First-principles data

Q: What does HSE06 at r²SCAN's lattice give for the (N_O + Li_i) complex in alpha-quartz O2Si [P3_221, no. 154] (charge +1, C1 symmetry)?
A: The mean distance from N to 2 Si neighbours (for the defect's N) is 1.725 Å.

Q: What does PBEsol at r²SCAN's lattice give for F on O's site next to N on O's site in Si2N2O [Cmc21] (charge 0, Cs symmetry)?
A: The mean distance from N to 2 Si neighbours (for the defect's N) is 1.625 Å and the mean distance from F to 2 Si neighbours (for the defect's F) is 1.788 Å.